| Compound | Symmetry | Theory | Remark | Result | lab value |
|---|---|---|---|---|---|
| DyZnPO | R-3m | HSE06 | 4f levels left out | calculated direct gap Eg^dir 2.03 eV; calculated Eg^SOC 1.94 eV | - |
| CdI2-type hafnium(IV) sulfide | - | HSE06+D3 | - | calculated direct gap Eg^dir 2.67 eV; calculated Eg^SOC 1.57 eV; D_calc 6.32 g/cm^3; E_compound − E_competing phases -80 meV/atom | band gap = 2.0 eV (indirect), density = 6 g/cm³ (hexagonal) |
| MgZn2S3 | Cmc2_1 | HSE06 | - | calculated direct gap Eg^dir 3.89 eV | - |
| Sr2MgWO6 | I4/m | r2SCAN+rVV10 | - | calculated direct gap Eg^dir 3.47 eV | optical gap = 3.6 eV (onset of absorption, approximate) |